We ran r2SCAN on MgZrPd2Sb2 in I-42d (at 600 K) and found that its median free path ℓ of the phonons that carry heat is 36 nm, its median group velocity vg of the heat carriers is 2.4 km s⁻¹ and its median relaxation time of heat-carrying phonons is 12 ps. We ran r²SCAN+rVV10 on CdCsDySe₃ in #63 (absolute temperature 600 K) and found that its median free path ℓ of the phonons that carry heat is 6.2 nm, its median group velocity vg of the heat carriers is 1.5 km s⁻¹ and its median relaxation time of heat-carrying phonons is 4.4 ps. When CrO₃V in #148 (absolute temperature 300 K) is calculated with r²SCAN+U, the median free path ℓ of the phonons that carry heat is 68 nm, the median group velocity vg of the heat carriers is 4.3 km s⁻¹ and the median relaxation time of heat-carrying phonons is 14 ps. When ordered Sc₂Te₂.₅Se₀.₅ in #12 (absolute temperature 300 K) is calculated with r²SCAN+rVV10, the median free path ℓ of the phonons that carry heat is 27 nm, the median group velocity vg of the heat carriers is 1.7 km s⁻¹ and the median relaxation time of heat-carrying phonons is 16 ps. When CuGaSe2 in P3m1 (at 300 K) is calculated with r2SCAN, the median free path ℓ of the phonons that carry heat is 75 nm, the median group velocity vg of the heat carriers is 2.0 km s⁻¹ and the median relaxation time of heat-carrying phonons is 34 ps. When Ba₂Fe₂O₁₃Ti₄ in #12 (absolute temperature 300 K) is calculated with r²SCAN+U, the median free path ℓ of the phonons that carry heat is 27 nm, the median group velocity vg of the heat carriers is 3.1 km s⁻¹ and the median relaxation time of heat-carrying phonons is 8.6 ps. When FNa₃O₉Si₃Sn in #12 (absolute temperature 600 K) is calculated with r2SCAN, the median free path ℓ of the phonons that carry heat is 8.0 nm, the median group velocity vg of the heat carriers is 3.0 km s⁻¹ and the median relaxation time of heat-carrying phonons is 2.8 ps. When Cu₂SnTe₃ in #44 (absolute temperature 300 K) is calculated with r²SCAN+rVV10, the median free path ℓ of the phonons that carry heat is 120 nm, the median group velocity vg of the heat carriers is 1.9 km s⁻¹ and the median relaxation time of heat-carrying phonons is 57 ps. When rhombohedral LaOF in R-3m (at 600 K) is calculated with r2SCAN, the median free path ℓ of the phonons that carry heat is 10 nm, the median group velocity vg of the heat carriers is 2.8 km s⁻¹ and the median relaxation time of heat-carrying phonons is 3.6 ps. We ran r2SCAN on β-iron tetraphosphide in #15 (absolute temperature 600 K) and found that its median free path ℓ of the phonons that carry heat is 49 nm, its median group velocity vg of the heat carriers is 4.6 km s⁻¹ and its median relaxation time of heat-carrying phonons is 10 ps. We ran r²SCAN+rVV10 on CaSn₂SrTe₄ in #10 (absolute temperature 300 K) and found that its median free path ℓ of the phonons that carry heat is 16 nm, its median group velocity vg of the heat carriers is 1.6 km s⁻¹ and its median relaxation time of heat-carrying phonons is 7.2 ps. We ran r2SCAN on Mg2Ge2As3P in C2 (at 300 K) and found that its median free path ℓ of the phonons that carry heat is 180 nm, its median group velocity vg of the heat carriers is 2.6 km s⁻¹ and its median relaxation time of heat-carrying phonons is 60 ps.